First-principles data

HSE gives copper(I) hexafluoroantimonate (CuSbF6) in Fm-3m a computed direct band gap of 0.48 eV. HSE predicts that Na2Ge2Se5 in Cmcm has a computed direct band gap of 2.66 eV and a computed band gap in the presence of spin-orbit coupling of 2.57 eV.